Calculated properties

Crystal & Symmetry & System & experiment & Method & Remark & Conduction-band effective mass [m0] \\
\hline
ScInAl$_{2}$N$_{4}$ & #123 & - & - & SCAN & doubtful & 0.33 \\
WO$_{3}$ & #1 & -2.25% equibiaxial strain in (001) & unstrained WO3 (P21/c): electron mass 0.9 m_e (298 K, approximate value) & r2SCAN & doubtful & 2.22 \\
YGaAl$_{2}$N$_{4}$ & #111 & - & - & LDA & - & 0.25 \\
InGa$_{2}$PAs$_{2}$ & #44 & - & - & PBEsol & doubtful: the gap is so narrow that the bands may be inverted & 0.03 \\
SnSiO$_{4}$ & #3 & uniaxially strained by -2% along [010] & - & r2SCAN & - & 0.48 \\
Al$_{6}$PAs$_{3}$Sb$_{2}$ & #25 & - & - & PBEsol+D3 & - & 0.38 \\
ScInSi$_{2}$O$_{7}$ & #5 & at p = 3 GPa & - & mBJ & - & 0.83 \\
CdHgZn$_{2}$S$_{4}$ & #156 & - & - & PBEsol+D3 & - & 0.10 \\